Task: estimate the r2SCAN result for Zn2Pt3Mo in P4/mmm.
Answer: shear modulus μ 92.9 GPa, E 244 GPa, Poisson ratio (ν) 0.32, density ρ 15.5 g/cc, bulk modulus of elasticity 220 GPa and Ranganathan–Ostoja-Starzewski anisotropy index 0.59